bulk solid phase of LaF3 (P-3c1), etch reaction LaF3(s) + 3 HCOOH(g) → La(HCOO)3(g) + 3 HF(g)
functional: HSE06-D3(BJ)//r²SCAN+rVV10
remark: only r2SCAN+rVV10 has a lab check's verdict
overall reaction energy, normalized per atom removed: 4.13 eV

fluorinated β-phase Ga2O3(010) with 11.6 F per square nanometre, reaction Ga* + 3 F* + 2 H2(g) → Ga vacancy + GaH2F(g) + 2 HF(g) at a top Ga atom (originally bonded to 3 F and 2 O), 1.37 nm² surface cell
functional: HSE06-D3(BJ)//r²SCAN+rVV10
remark: r2SCAN+rVV10 missed its lab check on which materials etch; the surface is metastable, as it has a lower form
overall reaction energy, normalized per atom removed: 5.12 eV

fluorinated (111) surface of cubic bixbyite In2O3, 3.4 F atoms/nm², reaction In* + 3 F* + 2 CO(g) → In vacancy + InF3(CO)2(g) at a top In atom (originally bonded to 3 O and 3 F), 1.78 nm² surface cell
functional: r²SCAN+rVV10
remark: not checked against measurements
overall reaction energy, normalized per atom removed: 5.63 eV

ScF3(100) at its sixfold site, reaction Sc* + 3 F* + 3 SiCl4(g) → Sc vacancy + ScCl3(g) + 3 SiFCl3(g) at a top Sc atom (originally bonded to 6 F), 1.62 nm² cell
functional: ωB97M-V//r²SCAN+rVV10
remark: r2SCAN+rVV10 missed its lab check on which materials etch; includes a rearrangement of the surface; the vacancy's form may be peculiar to r2SCAN+rVV10
overall reaction energy, normalized per atom removed: 3.44 eV

F-terminated α-Al2O3(0001) (10.2 F/nm²), reaction Al* + 3 F* + 2 CH3OH(g) → Al vacancy + AlF(OCH3)2(g) + 2 HF(g) at a top Al atom (originally bonded to 3 F and 3 O), reconstructed surface, 1.37 nm² cell
functional: rev-vdW-DF2//r²SCAN+rVV10
remark: r2SCAN+rVV10 missed its lab check on which materials etch; the starting site has a lower form; the surface has many rebuilt forms, and lower ones may exist
overall reaction energy, normalized per atom removed: 4.99 eV

β-ZrF4 (100) surface, reaction Zr* + 4 F* + 4 SiBr4(g) → Zr vacancy + ZrBr4(g) + 4 SiFBr3(g) at a top Zr atom (originally bonded to 6 F), 1.54 nm² surface cell
functional: RPBE//r²SCAN+rVV10
remark: r2SCAN+rVV10 missed its lab check on which materials etch
overall reaction energy, normalized per atom removed: -0.25 eV

amorphous AlF3, reaction Al* + 3 F* + 2 SiH4(g) → Al vacancy + AlH2F(g) + 2 SiH3F(g) at a top Al atom (originally bonded to 5 F), 1.39 nm² cell
functional: rev-vdW-DF2//r²SCAN+rVV10
remark: r2SCAN+rVV10 missed its lab check on which materials etch; one site of one small amorphous model
overall reaction energy, normalized per atom removed: 4.77 eV

glassy HfF4, reaction Hf* + 4 F* + CO(g) → Hf vacancy + HfF4(CO)(g) at a top Hf atom (originally bonded to 6 F), 1.39 nm² surface cell
functional: rev-vdW-DF2//r²SCAN+rVV10
remark: not checked against measurements; one site of one small amorphous model
overall reaction energy, normalized per atom removed: 1.94 eV

a-HfO2 surface, F surface density 6.7 nm⁻², reaction Hf* + 4 F* + 2 PMe3(g) → Hf vacancy + HfF4(PMe3)2(g) at a top Hf atom (originally bonded to 5 F and 1 O), 1.19 nm² surface cell
functional: r²SCAN+rVV10
remark: not checked against measurements; one patch of a glass that a learned potential made; the surface is metastable, as it has a lower form
overall reaction energy, normalized per atom removed: 2.54 eV

bulk solid phase of InF3 (R-3c), etch reaction InF3(s) + 3 Hhfac(g) → In(hfac)3(g) + 3 HF(g)
functional: ωB97M-V//r²SCAN+rVV10
remark: only r2SCAN+rVV10 has a lab check's verdict
overall reaction energy, normalized per atom removed: 1.45 eV

β-ZrF4 (100) surface, reaction Zr* + 4 F* + SiBr4(g) → Zr vacancy + ZrF3Br(g) + SiFBr3(g) at a top Zr atom (originally bonded to 6 F), 1.54 nm² surface cell
functional: rev-vdW-DF2//r²SCAN+rVV10
remark: r2SCAN+rVV10 missed its lab check on which materials etch
overall reaction energy, normalized per atom removed: 2.31 eV